DFT results

With DFT-PBEsol, we obtain for CuNiSn (P4₂/mmc) a lowest optical phonon at the zone centre (negative if imaginary) of 45.62 cm⁻¹.

With HISS+SOC, we obtain for LaRu2SiAs (I4mm) (at 4 GPa) a density of states within about 0.2 eV of the Fermi level of 0.300 states/eV per atom.